Calculated properties

Task: estimate the r²SCAN result for TiSi3O8 (P-4) (remark: doubtful: it includes the strain energy of another functional's geometry).
Answer: ΔH_mix relative to SiO2 (I-42d) and TiO2 (I-42d) 21.53 meV atom⁻¹